Calculated properties

We ran PBE0-D3(BJ)/SMD//B3LYP-D4 on Hf–O bond scission in Hf(OH)3-OHf(OH)3, a molecular model of HfO2, via acidic hydrolysis with H3O⁺ in water (6 more waters included explicitly, 1 mol dm⁻³ etchant, proceeds by hydrolysis) (remark: this method missed its lab check; the change with temperature is unreliable; the metal has fewer neighbors than in many solids, so may react far more easily than its film; the metal may hold too few waters; ωB97M-V's barriers on metals are below measured ones; forms with a further bridge, which can be much lower, were left out) and found that its common logarithm of the transition-state theory (TST) rate per bond per second in 1 molar etchant at 80 °C is 3.4 and its common logarithm of the transition-state theory (TST) rate per bond per second in 1 molar etchant at 160 °C is 5.1.